Calculated properties

At the PBE level, a sheet of SnPtSe4 (+3% biaxial strain in its plane) shows an electron affinity (EA) of 4.7 eV.

According to rSCAN, TiTaO4 (space group P-4m2) (at 4.5 GPa) has a DOS near E_F (about ±0.2 eV) of 0.442 states/eV per atom, a spin polarisation in the vicinity of the Fermi level of 81.04 % and a maximum local spin moment of 0.762 Bohr magnetons.

At the r2SCAN level, Rb5AgTe3 (space group P-62m, hexagonal) shows an electron effective mass m* of 0.29 m_e.

According to EAM (force field), AlCu (space group Fd-3m) has a ΔE relative to the R-3m configuration of 0.064 meV per atom.

At the PBEsol level, CdGa2GeN4 (space group I-4, tetragonal) shows a m_h* (harmonic average over directions) of 0.294 m_e.

According to PET-OMAD-S (machine-learned potential), TiNb2Mo3N6 (space group P3m1, trigonal) has a bulk elastic modulus of 322 GPa.

At the PBE level, CrN (space group I4/mmm) (remark: doubtful) shows a DOS near E_F (about ±0.4 eV) of 0.536 states/eV per atom.

At the rSCAN level, a sheet of WSSe shows a calculated E_g of 1.8 eV.